Calculated properties

| Formula | Space group | Theory | K_0 [GPa] |
|---|---|---|---|
| tetragonal Cd4 S2 Se1 Te1 | I-42m | r2SCAN+rVV10 | 55 |
| orthorhombic La2 Si1 Te3 Th1 | P212121 | r2SCAN+rVV10 | 65 |
| orthorhombic Ag1 Br1 F1 H1 | Cmc21 | r2SCAN+rVV10 | 16 |
| ThRh2In | P63/mmc | DFT-r2SCAN | 139 |
| Mn11Ta4O21 | P-3c1 | r2SCAN+U | 154 |
| rhombohedral Al1 C4 N1 Si4 | R3m | r2SCAN+rVV10 | 225 |
| cubic C7 Hf2 Ta6 | P4332 | DFT-r2SCAN | 261 |
| tetragonal Fe4 P2 Zr1 | P42/mnm | DFT-r2SCAN | 165 |